HSE predicts that SnCd<sub>3</sub>Se<sub>4</sub> [I-42m] has a volume per atom of 31 Å3/atom.
GGA-PBEsol predicts that Zr<sub>3</sub>Ti<sub>3</sub>GeSi<sub>2</sub> [P-62m] has a volume per atom of 17 Å3/atom.
r²SCAN predicts that In<sub>4</sub>SiCS<sub>2</sub> [I-42m] has a volume per atom of 24 Å3/atom.
EAM (force field) predicts that TaAl<sub>6</sub> [I4/mmm] (remark: doubtful: it relaxed to a cell whose proportions differ from the given one's by over 8%) has a volume per atom of 17 Å3/atom.
mBEEF predicts that CsRbCd<sub>2</sub>SbAs [Imm2] has a volume per atom of 34 Å3/atom.
GGA-PBEsol predicts that Rb4AlIn2GaAs4O2 [P1] has a volume per atom of 26 Å3/atom.
HSE12+SOC predicts that AgCuIn<sub>4</sub> [P4/mmm] has a volume per atom of 23 Å3/atom.
PET-OMAD-S (machine-learned potential) gives RbCd4P2Bi [C2/m] a volume per atom of 27 Å3/atom.